First-principles data

Within DFT-r2SCAN, SnSi2O6 (space group C2) is found to have a calculated band-gap energy of 4.08 eV.

Experimentally, unstrained PbSe (rocksalt, Fm-3m) has a smallest direct gap of 0.29 eV (300 K). Within DFT-PBEsol, rock-salt PbSe (space group Fm-3m) (+0.8% uniaxial strain along [110]) (remark: doubtful: the gap is so narrow that the bands may be crossed or inverted) is found to have a calculated minimum direct band gap of 0.179 eV.